1. InGaZnO4 (amorphous, low density, 5.53 g/cm³), O atom (bonded to 2 In, 1 Ga and 1 Zn; 3.44 Å from the defect) at interstitial H (charge +1; as a hydroxyl; nearest metals Zn at 2.3 Å, Ga at 2.4 Å, Zn at 2.8 Å, Zn at 2.9 Å and Zn at 3.1 Å): r2SCAN meta-GGA (remark: not checked against measurements; a learned potential made the glass; without the cell's charged background, about 0.2 eV higher per unit of positive charge; with the core hole its sign may differ) O 1s binding energy shift in the initial-state approximation, relative to the O mean in the pristine film 0.13 eV, O 1s BE shift (initial state only, same atom, defective minus pristine) 0.32 eV